First-principles data

| Compound | Space group | Theory | Result |
|---|---|---|---|
| PbHg2UO6 | R-3 | r2SCAN shifted to the HSE06 gap | optical absorption edge at 1 μm⁻¹ (direct transitions only) 3.27 eV; calculated E_onset − Eg 0.63 eV; optical absorption edge at 10 μm⁻¹ (direct transitions only) 3.49 eV; α at 589 nm (direct transitions only) 0.00 per μm; photovoltaic efficiency limit of a 0.5 μm film from direct optical transitions 3.4 % |
| tetragonal BiYCeO₂ | I4mm | r²SCAN | abs(m_spin) on Ce (SOC) 0.74 μB; total spin magnetization with SOC 0.77 μB per formula unit |